Computed values

transition-state theory on optB88-vdW//r²SCAN+rVV10 predicts that the reaction O-H* + MoF6 → O-MoF5* + HF at a full inhibitor layer of (dimethylamino)trimethylsilane (bound by SiMe3(NMe2) + H* → SiC3H9* + C2H7N; 2.8 per nm²) on amorphous SiO2 with 4.1 OH per nm² (1.45 nm² cell, gas at 10 Pa) (remark: not checked against measurements; one patch of a glass that a learned potential made; the slab has a lower form; with estimated vibrations) has a log10 of the first-order rate constant for reaction of the adsorbed species, in s⁻¹, at 400 °C of -2.1. transition-state theory on ωB97M-V//r²SCAN+rVV10 gives the reaction RuCpEt(CO)2 → Ru(C5H5)Et(CO)* + CO (RuCpEt(CO)2 = dicarbonyl(cyclopentadienyl)(ethyl)ruthenium) on amorphous Al2O3 with 7.2 OH per nm² (1.11 nm² cell, gas at 10 Pa) (remark: r2SCAN+rVV10 missed its lab check on sticking probabilities; includes a surface proton's move; one patch of a glass that a learned potential made; the slab has a lower form; with estimated vibrations) a log10 of the first-order rate constant for reaction of the adsorbed species, in s⁻¹, at 250 °C of -5.9.